Calculated properties

- TaN in P-62m, hexagonal, phosphorus interstitial (P(i)), P takes a site of N and pushes that atom out, under 1 bar each of PH3 and H2, if no compound forms: RPBE on rescaled r2SCAN geometries (remark: not checked against measurements; the small cell strains the interstitial, raising its energy) log₁₀ ceq (dissolved P atoms per host atom, T = 100 °C) -61.5, log₁₀ ceq (dissolved P atoms per host atom, T = 400 °C) -33.8, log₁₀ ceq (dissolved P atoms per host atom, T = 800 °C) -20.9